Calculated properties

crystal	space group	functional	result
SrGa₂N₂	R3̄m, No. 166	r2SCAN with the gap of HSE06, with independent particles	film's extinction coefficient k at 193 nm 1.76; film's refractive index n at 193 nm 2.41
HfIrAs	Pnma	r2SCAN, with independent particles	film's extinction coefficient k at 193 nm 1.93; film's refractive index n at 193 nm 2.45; thickness for an optical density of 3 at 193 nm 53 nm
Hf2Zr2C3Cl2	R-3m	r2SCAN+D4, with independent particles	film's extinction coefficient k at 193 nm 1.31; film's refractive index n at 193 nm 2.17
SiB₄As₃	P4̄3m, No. 215	r2SCAN, with independent particles	film's extinction coefficient k at 193 nm 3.61; film's refractive index n at 193 nm 2.71; thickness for an optical density of 3 at 193 nm 28 nm
MoReSi2	P21	r2SCAN, with independent particles	film's extinction coefficient k at 193 nm 2.31; film's refractive index n at 193 nm 2.94; thickness for an optical density of 3 at 193 nm 43 nm
SrZn2N2	P-3m1	r2SCAN with the gap of HSE06, with independent particles	film's extinction coefficient k at 193 nm 1.27; film's refractive index n at 193 nm 1.99
Mn3ScO6	P1	r2SCAN with the gap of HSE06, with independent particles	film's extinction coefficient k at 193 nm 1.23; film's refractive index n at 193 nm 2.30
Cu₂ZrO₄	I4₁/a, No. 88	r2SCAN+U with the gap of HSE06, with independent particles	film's extinction coefficient k at 193 nm 0.58; film's refractive index n at 193 nm 2.24